Computed values

## Cu2HgBrCl2I (P1), +0.8% biaxial strain in the (001) plane
HSE06 results
calculated band gap: 1.76 eV

## LaHg3Al (I4mm), -0.5% biaxial strain in the (001) plane
HSEsol results
calculated band gap: 0.00 eV

## calcium dichloride (CaCl2) (Fm-3m)
B3PW91 results
calculated band gap: 6.69 eV
expt.: CaCl2 (Pnnm): band gap 10.5 eV (single crystal, XPS and quantum yield)

## lithium indium ditelluride (LiInTe2) (P-3m1)
revTPSS results
calculated band gap: 0.23 eV
expt.: LiInTe2 (tetragonal, I-42d): band gap 1.5 eV (direct)

## strontium sulphate (SrSO4) (I4_1/amd)
TPSS results
calculated band gap: 6.18 eV

## ScPdGa (Cmcm)
HSE12 results
calculated band gap: 0.00 eV

## strontium titanium trioxide (SrTiO3) (R3c)
WC results
calculated band gap: 2.12 eV
expt.: SrTiO3 (perovskite, Pm-3m): band gap 3.25 eV (indirect)

## Ti4MoNi (P4/mmm)
HSE06 results
calculated band gap: 0.00 eV

## zinc metagermanate (ZnGeO3) (Amm2), +2% uniaxial strain along [010]
GLLB-SC results
calculated band gap: 3.40 eV

## La5AuS8 (I-4)
r2SCAN results
calculated band gap: 1.23 eV

## Al6As5Sb (P-4m2), at 3 GPa
r²SCANh results
calculated band gap: 1.80 eV

## Ba2TaSnO6 (P4/mmm), +1.5% uniaxial strain along [110]
HISS results
calculated band gap: 0.00 eV